Computed values

We ran rev-vdW-DF2 on the band of the Si-O stretch of O bonded to Hf and Si (mixed with the rock of CH3 bonded to C; one mode per cell) at the reacting site after the step O-HfCl3* + iPrOH → O-HfCl2(OiPr)* + HCl (earlier: HfCl4 binds at O-H and loses Cl as HCl) on α-cristobalite SiO2(101) with 4.9 single silanols per nm² (1.6 nm² cell) (remark: such values missed their lab check in r2SCAN+rVV10; the product may have lower forms) and found that its harmonic normal-mode frequency is 1024 cm⁻¹.